Computed values

crystal & symmetry & case & functional & hole conductivity effective mass (directional harmonic mean) [m0] \\
\hline
trigonal ordered Hf0.5Zr0.5S2 & No. 164 & under uniaxial strain of -2.4% in the [1-100] direction, other dimensions fixed & GLLB-SC & 0.666 \\